Simulation summary

* Rh (Fm-3m), free-standing 1.21 nm thick (110) film, 9 atomic layers, with 9.8 H atoms/nm² adsorbed in an ordered layer on the top face: RPBE on rescaled r2SCAN geometries (remark: functionals differ widely on its moments) largest local magnetic moment on any atom 0.00 Bohr magnetons
* bare β-Si3N4(10-10), C atom (in CH3In; bonded to 3 H and In) of reacted InMe3 (split into CH3In (on N) and 2 × CH3 (on Si)), coverage 0.76 per nm²: HSE06 ΔSCF on r2SCAN+rVV10 geometries (remark: not checked against measurements; other products may be lower) C 1s core-level shift (CLS) referenced to C with 3 H and one In as bonded neighbors in the free TMIn molecule 1.51 eV
* the reaction RuO4* → RuO3* + O* on Ru/Si-terminated CsCl-type RuSi(110) precovered with 12.3 O per nm², 0.97 nm² cell: rev-vdW-DF2 (remark: this method missed its lab check on clean surfaces' barriers; the surface itself rearranges; the layer rearranges into a higher form than its reference, and a lower one may exist; an adsorbed state may be short-lived; the layer has a lower arrangement that the search missed; the barrier may be too high, as the path starts above the reactants' lowest state; the search may have missed a lower arrangement of the layer; may include a further rebuilding of the surface; an earlier saddle may be higher) Ea from the adsorbed reactant 0.76 eV
* intermediate of the gas-phase oxidative addition TaHCp2 + GeH4 → TaH2(GeH3)Cp2, triplet spin state, new bonds formed and old bonds not yet broken: r2SCAN-D4//ωB97X-D3(BJ) (remark: not checked against measurements; strong spin-orbit coupling is left out) enthalpy at 298 K with respect to the infinitely separated reactants 70.9 kJ mol⁻¹
* am-SiO2 with a surface OH concentration of 4.1 per nm², F atom (in F2Si; bonded to Si; one of 2 alike) of the adsorbed product of the step O-H* + O-SiF3* → (O)2SiF2* + HF (earlier: SiF4 binds at O-H and loses F as HF), adsorbate coverage of 0.69 per nm²: r2SCAN+rVV10 (remark: one small patch, and a learned potential made the glass; the surface is metastable, as it has a lower form; the product may have lower forms) d(F–Si) 1.56 Å, height z (z = 0 at the top heavy atom of the adsorbate-free surface) 1.8 Å
* amorphous 1:4:1 indium-gallium-zinc oxide, 13 O atoms (those within 4 Å of the defect) at an O vacancy (charge 0; the missing O was bonded to 2 Ga and 1 Zn; nearest metals Ga at 1.5 Å, Ga at 1.6 Å, Zn at 2.7 Å, Ga at 3.0 Å and Ga at 3.5 Å): DFT-r2SCAN (remark: not checked against measurements; a learned potential made the glass) average defect-induced change in the initial-state O 1s binding energy of the same atoms 0.24 eV
* amorphous Ga-Zn oxide (Ga:Zn = 1:5), O atom (bonded to 1 Ga and 3 Zn; 3.66 Å from the defect) at interstitial H (charge +1; as a hydroxyl; nearest metals Zn at 2.3 Å, Zn at 2.4 Å, Zn at 2.4 Å, Ga at 2.6 Å and Zn at 3.1 Å): DFT-r2SCAN (remark: such values missed their lab check; a learned potential made the glass; includes a lasting rearrangement of the glass) ¹⁷O QCC (C_Q) 2.11 MHz, asymmetry parameter η of the electric field gradient tensor 0.83
* amorphous InGaZnO4, reaction Ga-O + H2O → Ga-OH + H-O of one molecule with one Ga-O bond, at one 1.84 Å bond picked as typical, with the attacked Ga bonded to 4 O, and the leaving O to 2 Ga and 1 Zn at angles of 115° and 122° to the bond: transition-state theory on r2SCAN+rVV10 (remark: not checked against measurements; a learned potential made the glass; other bonds change too; the search is unsure in glasses with a metal; includes the molecule's move from another atom, where it may react more easily; the attacked bond doesn't fully break; a higher saddle may lie on the way; no tunnelling or back reaction) log10 rate coefficient (s⁻¹, molecule already at the bond, 400 °C) 5.1, log10 rate coefficient (s⁻¹, molecule already at the bond, 900 °C) 8.7
* Ge(110) with a monolayer of H (one on each outermost Ge atom), etch step (*Ge)(*GeH)2GeF + HF(g) + H2O(g) → (*GeH)2GeF2 + *GeH + H2O(g) (HF breaking the Ge-Ge back bond, with H2O as the proton's relay), computational cell spanning 1.36 nm² in the surface plane: r2SCAN+rVV10 (remark: this method missed its lab check on barriers; a higher saddle may lie on the way; a lower path may exist) forward barrier from the adsorbed state 1.85 eV, saddle-point energy relative to the separated-reactant asymptote 0.90 eV, reverse barrier from the adsorbed products 1.06 eV
* monoclinic ZrO2 (P21/c), La on Zr's site next to a vacancy of O, charge +2, spin 1/2, on the O site with 3 Zr at a mean 2.09 Å, about C1 symmetry, nucleus: O with 3 Zr at 2.15 to 2.62 Å and 1 O at 2.43 Å, with the most spin: r2SCAN on HSE06 geometries CQ(¹⁷O) -10.6 MHz, local spin population from Voronoi analysis 0.683 electrons
* bilayer of H-MoSTe (Te-Mo-S from the bottom) on MoSe2 in AbA AbA stacking, stacking listed bottom to top, anions in uppercase, layers strained to a common in-plane lattice constant: rev-vdW-DF2 (remark: not checked against measurements) potential step (top vacuum minus bottom vacuum) -1346.1 mV
* ordered Ga0.75Al0.25P (P-43m), Co_{i}, atomically ordered alloy: DFT-HSE06 nearest-neighbour distance dNN of Co (neighbour: Ga), charge +1 2.49 Å, nearest-neighbour distance dNN of Co (neighbour: P), charge 0 2.37 Å
* non-crystalline In-Zn oxide of metal composition In:Zn = 1:3, In atom (bonded to 6 O; 2.66 Å from the defect) at an O vacancy holding one H (charge -1; as H on metal; the missing O was bonded to 1 In and 3 Zn; nearest metals Zn at 1.3 Å, In at 2.0 Å, Zn at 2.1 Å, Zn at 2.3 Å and Zn at 3.1 Å): DFT-r2SCAN (remark: such values missed their lab check, which had only other elements; a learned potential made the glass; it may ionize in a larger cell; metals trap two of the electrons, and in HSE06 such forms are almost never as stable as charge +1) indium-115 quadrupolar coupling C_Q -248 MHz, asymmetry parameter η of the electric field gradient tensor 0.84
* clean (2×2)-reconstructed AlN(000-1) with aluminum adatoms, reaction GaCl3(g) → GaCl2* + Cl* (dissociative adsorption; GaCl2 goes to the N rest atom and Cl to the Al adatom) at an adatom and the nearest rest atom (bare Al and bare N), cell cross-section 1.00 nm² parallel to the surface: r2SCAN+rVV10 difference in zero-point energy between the transition state and the adsorbed state -0.04 eV, zero-point vibrational contribution to the energy of the activated complex, relative to the separated reactants -0.01 eV, zero-point vibrational energy (ZPVE) correction to the adsorption energy of the reactant before it reacts 0.03 eV
* non-crystalline In-Zn oxide of metal composition In:Zn = 1:5, Zn atom (bonded to 4 O; 3.98 Å from the defect) at interstitial H (charge +1; as a hydroxyl; nearest metals Zn at 2.4 Å, Zn at 2.4 Å, Zn at 2.6 Å, Zn at 2.6 Å and In at 2.7 Å): DFT-r2SCAN (remark: not checked against measurements; a learned potential made the glass; without the cell's charged background, about 0.2 eV higher per unit of positive charge; with the core hole its sign may differ) Zn 1s binding energy shift without final-state effects, relative to the Zn average in the defect-free film 0.07 eV, initial-state Zn 1s core-level shift (CLS) from the same atom's binding energy in the pristine structure 0.01 eV
* aqueous conversion of [WO2(H2SiO4)(H3SiO4)(OH)(H2O)]²⁻ (distorted octahedral, singlet, ligand bound by 2 O, protonated at O ×5) to [WO3(H3SiO4)2]²⁻ (trigonal bipyramidal, singlet, ligand bound by 2 O, protonated at O ×6), balanced by liquid water; ligand, in any protonation state: silicate: LC-ωPBE-D3(BJ)/SMD//B3LYP-D4 with no outer waters (remark: not checked against measurements) standard Gibbs free energy change at 25 °C -6.7 kJ mol⁻¹